Calculated properties

We ran r²SCAN+U on BiWO4 (P21) and found that its bulk modulus is 134 GPa.

We ran DFT-r2SCAN on hexagonal beryllium nitride and found that its bulk modulus is 223 GPa.

We ran r²SCAN+rVV10 on Sb2Se2S (P-3m1) and found that its bulk modulus is 36 GPa.

When Ga4FeNaO8 (Pm) is calculated with r²SCAN+U, the bulk modulus is 176 GPa.

When Pd6CoTe (Fm-3m) is calculated with DFT-r2SCAN, the bulk modulus is 160 GPa.

When TlNaBr4 (P21/c) is calculated with r²SCAN+rVV10, the bulk modulus is 11 GPa.

When WZrO2N2 (P21) is calculated with DFT-r2SCAN, the bulk modulus is 207 GPa.

When AlSc4FeCu2O10 (P-6m2) is calculated with r²SCAN+U, the bulk modulus is 177 GPa.